crystal, symmetry, theory, result
InSbSe4, P2/m, HSE06+SOC, "undoped conductivity over relaxation time (third, 300 K) 0.19 ×10¹⁸ per Ω m s; undoped conductivity over relaxation time (third, 600 K) 1.4 ×10¹⁸ per Ω m s; undoped conductivity over relaxation time (third, 900 K) 3.6 ×10¹⁸ per Ω m s"
SrAl2O4, P21, r2SCAN, highest mode slope 5.3 cm-1/GPa; highest mode Gruneisen parameter 0.50; least Gruneisen parameter of modes from 50 cm-1 0.16; bulk modulus 85 GPa